Calculations on hanawaltite (Hg7O3Cl2) ((001) in-plane biaxial strain of -1%) with CHGNet 0.3.0 (machine-learned potential) (remark: without LO-TO splitting) yield a highest-frequency Γ mode without LO–TO splitting of 401 1/cm.

Calculations on Hf6CSb (space group R-3) with MACE-MPA-0 (machine-learned potential) (remark: without LO-TO splitting) yield a highest-frequency Γ mode without LO–TO splitting of 448 1/cm.

Calculations on Au5Cu3 (space group I4mm) with HSE06 (remark: without LO-TO splitting) yield a highest-frequency Γ mode without LO–TO splitting of 187 1/cm.

Calculations on Nb2Mn3Pd (space group P6_3/mmc) with PET-OMat-S (machine-learned potential) (remark: without LO-TO splitting) yield a highest-frequency Γ mode without LO–TO splitting of 312 1/cm.

With MACE-MPA-0 (machine-learned potential), we obtain for CaGe4O9 (space group C2) (remark: without LO-TO splitting) a highest-frequency Γ mode without LO–TO splitting of 827 1/cm.

With r2SCAN+D3(BJ), we obtain for C4H8I4Sn (space group P-42_1c) (4.5 GPa) (remark: without LO-TO splitting) a highest-frequency Γ mode without LO–TO splitting of 3203 1/cm.

Calculations on W4NiGaS8 (space group F-43m) with PBEsol (remark: without LO-TO splitting) yield a highest-frequency Γ mode without LO–TO splitting of 584 1/cm.

Calculations on RbRhS2 (space group R-3m) with r²SCAN (remark: without LO-TO splitting) yield a highest-frequency Γ mode without LO–TO splitting of 325 1/cm.